Simulation summary

Compound  Space group  System  Functional  Energy relative to the unstrained cell [meV/atom]  Mean in-plane stress, positive in tension [GPa]
tetragonal ordered Ga0.2Al0.8P  I-4m2  +1% isotropic strain within the (001) plane  PW91  1.638  1.246